Computed values

Q: What does DFT-PBEsol give for Hf₃ZrSn₂ (P4̄m2)?
A: The density of states N(E) averaged over approximately EF ± 0.2 eV is 0.675 states/eV per atom.

Task: estimate the DFT (r2SCAN) result for BaRh₂GaAs (I4mm).
Answer: lowest optical phonon frequency at Γ (imaginary shown as negative) 88.42 1/cm

Task: estimate the DFT-PBEsol result for Ti₂TaMoSi₄ (Pmm2).
Answer: bulk modulus B 172 GPa

Q: What does PET-OMat-S (machine-learned potential) give for BaAu (R-3m)?
A: The lowest optical phonon frequency at Γ (imaginary shown as negative) is 34.68 1/cm.

Task: estimate the PET-MAD-S 1.6 (machine-learned potential) result for In₅GaAs₆ (P3m1).
Answer: ΔHf -0.4 eV per atom

Q: What does DFT-PBEsol give for TaGaF6 (Fm-3m)?
A: The static relative permittivity is 10.

Task: estimate the ωB97X result for Cu2CdGeTe4 (I-42m) (+1.6% uniaxial strain along [001]).
Answer: theoretical E_gap 4.7 eV

Task: estimate the PET-OMat-S (machine-learned potential) result for ScTiNbAu (P4mm).
Answer: polycrystalline shear modulus in the Voigt-Reuss-Hill approximation 28.54 GPa, isotropic Young's modulus in the Voigt–Reuss–Hill (VRH) scheme 78.70 GPa, elastic constant C11 122.8 GPa, elastic constant C12 102.8 GPa, elastic constant C13 95.96 GPa and elastic constant C33 140.3 GPa

Q: What does DFT (r2SCAN) give for CaMg2Al2N4 (Cm)?
A: The cell volume per atom is 12 Å^3/atom.

Task: estimate the hybrid DFT (HSE06) result for Zn₆S₃Se₂Te (P3m1) (biaxially strained by +1.5% in the (0001) plane).
Answer: lattice strain Δd/d0 of the (0001) planes -0.865 %

Q: What does PET-OMAD-S (machine-learned potential) give for La₂PdZn (Amm2) (remark: doubtful: it relaxed to a cell whose proportions differ from the given one's by over 8%)?
A: The polycrystalline shear modulus in the Voigt-Reuss-Hill approximation is 19.94 GPa, the isotropic Young's modulus in the Voigt–Reuss–Hill (VRH) scheme is 53.91 GPa, the Poisson's ratio (Hill) is 0.352, the polycrystalline P-wave velocity is 3.423 km/s, the isotropic aggregate VS is 1.637 km/s and the θD^el is 187.2 K.

Q: What does DFT-PBEsol give for CaLu₂Au₃ (P4/mmm)?
A: The in-plane ρλ product is 10.83 10⁻¹⁶ Ω m², the c-axis resistivity–mean free path product is 16.54 10⁻¹⁶ Ω m², the Poisson's ratio (Hill) is 0.357, the polycrystalline P-wave velocity is 3.060 km/s, the isotropic aggregate VS is 1.444 km/s and the θD^el is 173.5 K.

Task: estimate the PET-OMAD-S (machine-learned potential) result for Ta2RuAl3 (R-3m) (remark: without LO-TO splitting).
Answer: highest-frequency Γ mode without LO–TO splitting 536 1/cm

Q: What does PET-MAD-S 1.6 (machine-learned potential) give for TaRu₂Si (P4/mmm)?
A: The polycrystalline shear modulus in the Voigt-Reuss-Hill approximation is 91.63 GPa, the isotropic Young's modulus in the Voigt–Reuss–Hill (VRH) scheme is 241.4 GPa, the elastic constant C11 is 354.4 GPa, the elastic constant C12 is 122.7 GPa, the elastic constant C13 is 162.4 GPa and the elastic constant C33 is 384.2 GPa.

Q: What does AM05 give for FeIr₇ (Fm3̄m) (under 20 GPa pressure) (remark: not the ground state)?
A: The cell volume per atom is 13 Å^3/atom.

Task: estimate the DFT (r2SCAN) result for HgGa₄P₄S (R3m).
Answer: theoretical Eg^dir 1.621 eV